Within r²SCAN+rVV10, Ba1 Bi2 Pt1 (Cmmm) is found to have a 6p orbital population per Bi atom (occupied states) of 3.6 and a centroid of the occupied Bi 6p PDOS (EF = 0) of -3.03 eV.

Mn3FeS4 (P-43m) was studied in DFT-r2SCAN, where its Fe–S nearest-neighbor distance equals 2.33 Å and its Mn–S nearest-neighbor distance equals 2.40 Å.